amorphous InGaZnO4 with a low mass density of 5.53 g cm⁻³, In atom (neighbours O at 2.08, 2.12, 2.13, 2.15 and 2.25 Å; nearest metal Zn at 2.95 Å; 6.61 Å from the defect) at an O vacancy holding one H (charge 0; as H on metal; the missing O was bonded to 1 In, 1 Ga and 1 Zn; nearest metals Zn at 1.8 Å, In at 2.4 Å, Ga at 2.8 Å, In at 3.2 Å and Zn at 3.4 Å) | LAK on r2SCAN geometries (remark: not checked against measurements; a learned potential made the glass; it may ionize in a larger cell; the isotropic part lacks core polarization; this form is never the stable one in HSE06) | Fermi contact term for ¹¹⁵In: 47.2 MHz | smallest-magnitude eigenvalue of the In-115 hyperfine matrix: 47.0 MHz | ¹¹⁵In hyperfine coupling tensor principal component (intermediate in magnitude): 47.1 MHz | strongest principal hyperfine coupling to the indium-115 nucleus: 47.5 MHz
amorphous oxide with a metal composition of In:Ga:Zn = 1:2:1, In atom (neighbours O at 2.05, 2.09, 2.21, 2.23 and 2.35 Å; nearest metal Ga at 2.97 Å; 5.24 Å from the defect) at an O vacancy holding one H (charge 0; as H on metal; the missing O was bonded to 1 In, 2 Ga and 1 Zn; nearest metals Ga at 1.7 Å, In at 1.8 Å, Ga at 2.1 Å, Zn at 2.6 Å and Zn at 3.6 Å) | DFT-r2SCAN (remark: not checked against measurements; a learned potential made the glass; this method's Ga and In couplings were 30 to 70% too small in two measured radicals; the isotropic part lacks core polarization; this form is never the stable one in HSE06) | Fermi contact term for ¹¹⁵In: 163 MHz | smallest-magnitude eigenvalue of the In-115 hyperfine matrix: 159 MHz | ¹¹⁵In hyperfine coupling tensor principal component (intermediate in magnitude): 160 MHz | strongest principal hyperfine coupling to the indium-115 nucleus: 169 MHz